First-principles data

Within r2SCAN ΔSCF on r2SCAN+rVV10 geometries, a C atom (in C2H5; bonded to 3 H and C) of reacted AlEt3 (split into C4H10AlF (with F from the slab, on F) and C2H5 (on Si)) on (0001)-oriented β-Si3N4 with 6.0 F per nm² and 6.0 NH per nm² (areal coverage of 0.67 per square nanometer) (remark: not checked against measurements; other products may be lower) is found to have a core-level C 1s binding-energy shift (relative to C bonded to 3 H and C in gaseous AlEt3) of -0.12 eV, an initial-state part of the C 1s shift (relative to C bonded to 3 H and C in gaseous AlEt3) of 0.98 eV and a final-state (screening) part of the C 1s shift (relative to C bonded to 3 H and C in gaseous AlEt3) of -1.10 eV.
Within RPBE ΔSCF on r2SCAN+rVV10 geometries, a C atom (in C7H10Pt; bonded to H and 2 C; one of 2 alike) of reacted Pt(MeCp)Me3 (split into C7H10Pt (on Co) and 2 × CH3 (on Co)) on clean Co(0001) (areal coverage of 1.19 per square nanometer) (remark: not checked against measurements; other products may be lower) is found to have a core-level C 1s binding-energy shift (relative to C bonded to H, 2 C and Pt in gaseous Pt(MeCp)Me3, a mean over 4 such atoms, after adding the adsorbate-free surface's work function) of -1.57 eV.
A C atom (in C9H17N2O3Ti; bonded to H, O and 2 C; one of 2 alike) of the adsorbed product of the step O-Ti(C5H5)(NMe2)2* + O3 → O-Ti(NMe2)2(C5H5O3)* (earlier: TiCp(NMe2)3 binds at O-H and loses NMe2 as HNMe2) on α-cristobalite SiO2 (101) with silanol number α_OH = 4.9 nm⁻² (single silanols) (areal coverage of 0.61 per square nanometer) was studied in HSE06 ΔSCF on r2SCAN+rVV10 geometries (remark: not checked against measurements; the product may have lower forms), where its core-level C 1s binding-energy shift (relative to C bonded to H, 2 C and Ti in gaseous TiCp(NMe2)3) equals 2.26 eV.
A C atom (in a molecule with no bond to the surface; bonded to 2 H, N and C) of intact adsorbed BuNH2 on hydroxylated α-Al2O3 (0001) facet with bridge-bonded OH at a surface concentration of 15.3/nm² (areal coverage of 0.73 per square nanometer) was studied in HSE06 ΔSCF on r2SCAN+rVV10 geometries (remark: not checked against measurements), where its core-level C 1s binding-energy shift (relative to C bonded to 2 H, N and C in gaseous BuNH2) equals -0.89 eV.